Computed values

We ran HSE06 on interstitial Ti in wurtzite gallium nitride (space group P6_3mc) (charge +2, spin 1, about C3v symmetry, nucleus: N with 4 Ga at 1.98 to 2.02 Å and 1 Ti at 2.34 Å, 2.34 Å from the atom with the most spin, mean of 3 alike) and found that its isotropic ¹⁴N hyperfine coupling a is 2.85 MHz, its axial ¹⁴N hyperfine coupling b (A∥ = a + 2b) is 0.84 MHz, its quadrupole coupling eQVzz/h of ¹⁴N is 0.64 MHz, its field-gradient asymmetry η is 0.56, its net spin on the atom (in its Voronoi cell) is 0.042 electrons and its net s spin on the atom (in its PAW sphere) is 0.002 electrons.

When a native Al interstitial in wurtzite aluminum nitride (space group P6_3mc) (charge 0, spin 1/2, about Cs symmetry, nucleus: N with 4 Al at 1.87 to 1.89 Å, 1.89 Å from the atom with the most spin) is calculated with HSE06, the isotropic ¹⁴N hyperfine coupling a is 25.2 MHz, the axial ¹⁴N hyperfine coupling b (A∥ = a + 2b) is 1.92 MHz, the quadrupole coupling eQVzz/h of ¹⁴N is 0.46 MHz, the field-gradient asymmetry η is 0.77, the net spin on the atom (in its Voronoi cell) is 0.050 electrons and the net s spin on the atom (in its PAW sphere) is 0.008 electrons.

We ran HSE06 on C replacing Si in beta-silicon nitride (charge -3, spin 1/2, about C1 symmetry, nucleus: N with 1 C at 1.45 Å and 2 Si at 1.74 Å, 1.45 Å from the atom with the most spin) (remark: this charge is never the stable one) and found that its isotropic ¹⁴N hyperfine coupling a is -2.57 MHz, its axial ¹⁴N hyperfine coupling b (A∥ = a + 2b) is 3.79 MHz, its quadrupole coupling eQVzz/h of ¹⁴N is -3.07 MHz, its field-gradient asymmetry η is 0.72, its net spin on the atom (in its Voronoi cell) is 0.075 electrons and its net s spin on the atom (in its PAW sphere) is -0.001 electrons.

We ran r²SCAN on HSE06 geometries on a B vacancy defect complexed with interstitial H in hexagonal boron nitride (at the measured lattice, charge -1, spin 1/2, about C2v symmetry, nucleus: N with 3 B at 1.43 to 1.47 Å, 2.45 Å from the atom with the most spin, mean of 2 alike) (remark: in a test radical the isotropic part was over 25% off the all-electron value) and found that its isotropic ¹⁴N hyperfine coupling a is 7.87 MHz and its axial ¹⁴N hyperfine coupling b (A∥ = a + 2b) is 1.45 MHz.

We ran r²SCAN on HSE06 geometries on a vacancy of O next to a vacancy of O in Si2N2O (space group Cmc21) (charge -1, spin 1/2, about Cs symmetry, nucleus: N with 3 Si at 1.72 to 1.83 Å, 1.83 Å from the atom with the most spin, mean of 2 alike) (remark: in a test radical the isotropic part was over 25% off the all-electron value) and found that its isotropic ¹⁴N hyperfine coupling a is 17.1 MHz and its axial ¹⁴N hyperfine coupling b (A∥ = a + 2b) is 0.89 MHz.